First-principles data

compound & symmetry & method & Hf 5d projected DOS at the Fermi level (states/eV per Hf atom) & Ru 4d projected DOS at the Fermi level (states/eV per Ru atom) & Sn 5s projected DOS at the Fermi level (states/eV per Sn atom) & Sn 5p projected DOS at the Fermi level (states/eV per Sn atom) \\
\hline
Hf5Ru6Sn & #71 & r2SCAN & 0.081 & 0.042 & 0.001 & 0.085 \\